Computed values

compound, system, functional, remark, result
α-cristobalite SiO2(101) surface with 4.9 single silanol groups per nm², "O atom (in a molecule with no bond to the surface; bonded to H and C; accepting an H bond from O, donating an H bond to O) of intact adsorbed 2,2,6,6-tetramethyl-3,5-heptanedione (enol), 0.61 nm⁻² coverage", r2SCAN+rVV10, -, "length of the O–H bond 1.03 Å; length of the O–C bond 1.33 Å; length of the hydrogen bond accepted from oxygen, measured between H and the acceptor 1.84 Å; H···A contact length of the donated hydrogen bond (A = O) 1.50 Å; vertical distance above the highest heavy atom of the adsorbate-free surface 1.7 Å"
"hydroxylated α-Al2O3(0001), with 15.3 bridging OH per nm²", "surface O atom (bonded to H and 2 Al, and to Ti of the adsorbate; donating 2 H bonds to O; level with the adsorbate-free surface's top heavy atom; O-Al 1.86 to 2.02 Å, O-adsorbate Ti 2.20 Å) beside the adsorbed product of the step O-H* + TiCl4 → O-TiCl3* + HCl, coverage 0.73 per nm²", r2SCAN+rVV10, the product may have lower forms, length of the O–H bond 0.98 Å; shortest donated H···O hydrogen-bond length 2.05 Å
amorphous HfO2 with 6.7 OH per nm², "surface O atom (bonded to H and Hf, and to Sn of the adsorbate; donating an H bond to O; 1.7 Å below the adsorbate-free surface's top heavy atom; one of 2 alike) beside reacted Sn(NMe2)4 (turned into C8H25N4Sn (with H from the slab, on Hf and O)), coverage 0.84 per nm²", r2SCAN+rVV10, "one small patch, and a learned potential made the glass; other products may be lower", length of the O–H bond 0.97 Å; length of the O–Hf bond 2.15 Å; r(O_surf–Sn_ads) 2.15 Å; H···A contact length of the donated hydrogen bond (A = O) 2.21 Å